DFT results

compound & symmetry & case & theory & theoretical E_gap [eV] \\
\hline
Rb2KAsF6 & Fm-3m, #225 & under +2.25% shear between [001] and [110] & HSE06@PBE & 5.93 \\
CsKY2Cd2N4 & I-42m, #121 & (001) in-plane biaxial strain of -1.6% & PBEsol & 0.30 \\
HfSiC2 & R3m & +1.5% uniaxial strain along [1-100] & r2SCAN & 1.50 \\
ordered SnS0.5Se1.5 & C2, #5 & - & SCAN & 1.56 \\